formula	space group	case	method	remark	initial-state Se 3d core-level binding-energy shift relative to the perfect crystal, averaged over 4 atoms 2.6 Å from the defect center [eV]	initial-state Zn 2p core-level binding-energy shift relative to the perfect crystal, averaged over 11 atoms 4.0 Å from the defect center [eV]
zinc-blende ZnSe	F-43m	Au on Zn's site, charge -1	r2SCAN	such values missed their lab check, which had only other elements	-0.59	-0.40